Simulation summary

ThCu2Sn2 in P4/nmm, under biaxial strain of +1% in the (001) plane by PET-OMat-S (machine-learned potential) => strain energy 1.011 meV/atom, average in-plane normal stress (+ tensile, − compressive) 0.835 GPa
Ge3Si3N8 in Pm, under biaxial strain of +0.75% in the (001) plane by MACE-MPA-0 (machine-learned potential) => strain energy 1.448 meV/atom, average in-plane normal stress (+ tensile, − compressive) 2.662 GPa
ZnIn2Se4 in I-4, under biaxial strain of -2% in the (001) plane by DFT (PBEsol) => strain energy 3.636 meV/atom, average in-plane normal stress (+ tensile, − compressive) -1.144 GPa
rutile TiO2 in P42/mnm, under uniaxial strain of -2.4% in the [001] direction by DFT (PBE) => strain energy 7.598 meV/atom, longitudinal stress in uniaxial tension (+) or compression (−) -9.546 GPa
CdZn3O4 in Cm, (001) biaxial strain, ε_∥ = +3.6%, ε_⊥ = 0 by DFT (PBEsol) (remark: doubtful) => strain energy 24.02 meV/atom
Si2GeO6 in C2, under biaxial strain of -1% in the (001) plane by DFT (PBEsol) => strain energy 0.846 meV/atom, average in-plane normal stress (+ tensile, − compressive) -0.792 GPa
InSbTe3, isolated sheet, strained +3.2% along both in-plane axes by PBE+D3(BJ) => strain energy 13.03 meV/atom, average in-plane stress (tensile positive) 2.126 N/m
In3AlO6 in R3, [1-100]–[0001] shear strain: +5.4% by MACE-MPA-0 (machine-learned potential) => strain energy 7.682 meV/atom, shear stress σ_s 3.777 GPa
cubic CsPbF3 in Pm-3m, +2% biaxial strain in the (001) plane by r2SCAN meta-GGA => strain energy 5.221 meV/atom, average in-plane normal stress (+ tensile, − compressive) 2.099 GPa
Cs2HfS3 in P21/m, under uniaxial strain of -1.5% in the [001] direction by DFT (PBEsol) => strain energy 0.931 meV/atom, longitudinal stress in uniaxial tension (+) or compression (−) -0.653 GPa
TaNbC2 in P-6m2, +1.6% biaxial strain in the (0001) plane, other dimensions held by PET-OMat-S (machine-learned potential) => strain energy 10.89 meV/atom, average in-plane normal stress (+ tensile, − compressive) 7.854 GPa
Cu4In3AlO8 in C2/m, +0.75% biaxial strain in the (001) plane by SevenNet-l3i5 (machine-learned potential) => strain energy 1.084 meV/atom, average in-plane normal stress (+ tensile, − compressive) 1.748 GPa
Ta2O5 in Pmmn, under uniaxial strain of +3% in the [001] direction by PET-OMAD-S (machine-learned potential) (remark: doubtful) => strain energy 11.41 meV/atom, longitudinal stress in uniaxial tension (+) or compression (−) 7.636 GPa
Zn2SeS in P-4m2, (001) biaxial strain, ε_∥ = +2%, ε_⊥ = 0 by Stillinger-Weber (force field) => strain energy 9.126 meV/atom, average in-plane normal stress (+ tensile, − compressive) 3.291 GPa
MnFePd6 in P4/mmm, under biaxial strain of +0.75% in the (001) plane by PET-OMat-S (machine-learned potential) => strain energy 0.793 meV/atom, average in-plane normal stress (+ tensile, − compressive) 1.113 GPa
Hf3Zr2N5 in R-3m, +3% uniaxial deformation along [010], cell otherwise fixed by PET-OMat-S (machine-learned potential) => strain energy 12.99 meV/atom, longitudinal stress in uniaxial tension (+) or compression (−) 11.35 GPa
YScGa2O6 in P-3m1, under biaxial strain of -1.5% in the (10-10) plane by CHGNet 0.3.0 (machine-learned potential) => strain energy 3.600 meV/atom, average in-plane normal stress (+ tensile, − compressive) -3.254 GPa
TaVMoC2 in R3m, +4.5% uniaxial strain along [1-100], other dimensions held by PET-OMat-S (machine-learned potential) => strain energy 29.23 meV/atom, longitudinal stress in uniaxial tension (+) or compression (−) 17.10 GPa
MnHg2Te3 in Cm, [010]–[001] shear strain: +4.5% by PET-OMat-S (machine-learned potential) => strain energy 2.539 meV/atom, shear stress σ_s 0.508 GPa
Cu6Al5 in C2/c, under biaxial strain of +2% in the (001) plane by EAM (force field) => strain energy 4.943 meV/atom, average in-plane normal stress (+ tensile, − compressive) 2.499 GPa
Mn2FeCo in P4/mmm, under uniaxial strain of +2% in the [001] direction by LDA (VWN) (remark: doubtful: it includes the strain energy of another functional's geometry) => strain energy 4.524 meV/atom
In2TeSe, sheet, -1% uniaxial strain in its plane, at right angles to a shortest lattice vector by SevenNet-l3i5 (machine-learned potential) => strain energy 0.401 meV/atom, σ_2D (uniaxial, tensile positive) -0.330 N/m
InGa2Al3N6 in P3m1, under biaxial strain of -1.6% in the (10-10) plane by r2SCAN meta-GGA => strain energy 7.335 meV/atom, average in-plane normal stress (+ tensile, − compressive) -6.461 GPa
Ba3SrO4 in Pm-3m, [110]–[001] shear strain: +0.75% by r2SCAN meta-GGA => strain energy 0.136 meV/atom, shear stress σ_s 0.285 GPa